## NiAs-type MoN
LDA (VWN) results
DOS near E_F (about ±0.2 eV): 0.485 states/eV per atom
mean carrier speed at the Fermi energy: 6.871 10⁵ m/s

## trigonal FeCoMn (P3m1, no. 156)
PET-OMat-S (machine-learned potential) results
G_H: 122.5 GPa
Young's modulus (Voigt–Reuss–Hill average): 302.4 GPa
elastic modulus C11: 395.3 GPa
elastic modulus C12: 105.9 GPa
elastic modulus C13: 57.66 GPa
elastic modulus C33: 472.7 GPa

## orthorhombic RuV3O8 (Cmmm, no. 65), -1.5% strain along [001], no Poisson relaxation
PBEsol results
net magnetic moment μ: 0.1 μB per atom

## trigonal MoSiC2 (P3m1, no. 156), -1.5% [0001] uniaxial strain
PET-OMat-S (machine-learned potential) results
remark: without LO-TO splitting
highest optical phonon frequency at Γ: 777 1/cm

## tetragonal SmCe (P4/mmm, no. 123)
PET-OMat-S (machine-learned potential) results
mean atomic volume: 32 Å³/atom

## ZrWMo2N4 (P2/m)
PBEsol results
formation enthalpy: -0.8 eV/atom

## cubic Cs2NaCrF6 (Fm-3m, no. 225)
BLYP results
largest atomic spin magnetic moment: 2.748 μ_B

## orthorhombic MnB4 (Immm, no. 71), ferromagnetic (110) planes stacked antiferromagnetically
PBEsol results
density: 4.541 g/cm^3
mean distance to the closest neighbouring atom: 1.773 Å
expt.: MnB4 (monoclinic): density = 4.45 g/cm³ (theoretical density from lattice)